DFT-r2SCAN predicts that polar orthorhombic (Pca21) ZrO$_2$ with Ti on 6.25% of the cation sites (clamped to the polar phase's (111) plane at -2% biaxial strain, in its own lowest orientation, one quasi-random Zr30Ti2O64 cell) (remark: not checked against measurements) has a short lattice constant of the pseudocubic cell of 5.023 Å, an intermediate pseudocubic lattice parameter of 5.040 Å and a longest pseudocubic lattice constant of 5.233 Å.

a mean-field microkinetic model on optB88-vdW//rev-vdW-DF2 (worse than guessing on published processes) gives thermal TiSi$_2$ ALD with TiBr$_4$ in the first half-cycle and Si$_2$H$_6$ in the second, on the Si termination of C49-TiSi$_2$(021) (a < c < b) (doses: 10 Pa for 2 s then 100 Pa for 10 s, with 5 s purges) (remark: this model missed its lab check; some by-products' volatility is assumed; self-limited growth) a net number of Si atoms deposited per unit area per cycle at 300 °C of 0.94 atoms/nm², a net number of Ti atoms deposited per unit area per cycle at 300 °C of 0.47 atoms/nm², a net number of Si atoms deposited per unit area per cycle at 400 °C of 3.0 atoms/nm² and a net number of Ti atoms deposited per unit area per cycle at 400 °C of 1.5 atoms/nm².